compound & space group & system & expt. & method & remark & result \\
\hline
Ge₃Si₂C & Imm2, No. 44 & (100) surface plane, 7.2 Å thick layer & - & r²SCAN+D3(BJ) & - & density of states within about 0.2 eV of the Fermi level 0.168 states/eV per atom \\
cubic boron nitride & - & (110) surface plane, 15.3 Å thick layer & - & HSE06@PBE & - & ionization potential 7.58 eV \\
ordered Si₀.₅Ge₀.₅ & P1, No. 1 & Geᵢ× center, 48-atom host supercell, Ge-rich regime & - & DFT (LDA) & doubtful: it includes the strain energy of another functional's geometry & formation energy 3.08 eV \\
Fe₃Co₂Ni & Cmmm, No. 65 & (010) surface plane, 17.5 Å thick layer & - & RPBE & doubtful: it includes the strain energy of another functional's geometry & surface energy 2.38 J/m² \\
WC-type tungsten mononitride & - & (112̄0) surface plane, 5.7 Å thick layer & - & DFT-PBE & - & mean distance to the nearest neighbour 2.109 Å; distance between the film's outermost nuclei 4.143 Å; shortest distance between two atoms 2.090 Å \\
FeRh & - & (110) film, about 8 Å thick, with Mg for the outermost Fe & - & DFT-r2SCAN & - & net magnetic moment 1.21 μB per atom \\
2H-tungsten ditelluride & P6₃/mmc, No. 194 & two-dimensional crystal, 2-layer stack & - & HSE06@PBE & - & ionization potential 4.77 eV \\
ordered Hf₀.₅Zr₀.₅Se₂ & C2/m, No. 12 & - & - & PET-OMat-S+D3(BJ) (machine-learned potential) & - & volume 24.3 Å³ per atom \\
ordered Mg₀.₅Zn₀.₅F₂ & Cmmm, No. 65 & biaxial ε∥ = -2% on (001) ≡ {001}_tet & - & DFT-PBE & - & lattice constant a 6.568 Å; lattice constant b 6.591 Å; lattice constant c 3.189 Å \\
Cd2Hg2Se3Te & Pm & neutral Hg vacancy (next to 3 Se and 1 Te), 32-atom cell, from the pure elements & - & PBE+D4 & doubtful: it includes the strain energy of another functional's geometry & formation energy 1.42 eV \\
Hf₂ZrS₆ & - & Sb_S center (next to 3 Hf) in a sheet, on 1 of 18 sublattice sites & - & DFT-PBEsol & doubtful & substitution energy 3.15 eV \\
AsSbS₃ & C2/m, No. 12 & - & AsSbS3 (amorphous): optical gap 1.93 eV (film, 298 K, indirect allowed Tauc fit, as-prepared, optical transmission) & r²SCAN+D3(BJ) & - & computed band gap 0.90 eV \\
ScSbSeTe₂ & R3m, No. 160 & with -1% equibiaxial strain parallel to (0001) in the ordered crystal's frame & - & DFT-PBE & doubtful & density of states within about 0.4 eV of the Fermi level 0.058 states/eV per atom \\
ordered Zr₀.₅Ti₀.₅N & R3̄m, No. 166 & O_N center (next to 3 Ti and 3 Zr), on 1 of 16 sublattice sites & - & DFT-r2SCAN & - & density of states within about 0.4 eV of the Fermi level 0.364 states/eV per atom \\
BaHfAl₄ & R3m, No. 160 & V_Hf× center, 24-atom supercell at +1% equibiaxial strain parallel to (111), pure elements as reservoirs & - & DFT-PBEsol & doubtful: it includes the strain energy of another functional's geometry & formation energy -0.01 eV \\
WZ indium phosphide & - & (101̄0) surface plane, 14.2 Å thick layer & InP (F-43m): surface energy 0.86 J/m² (single crystal, (110) face, indentation bend fracture) & DFT (LDA) & - & surface energy 0.69 J/m² \\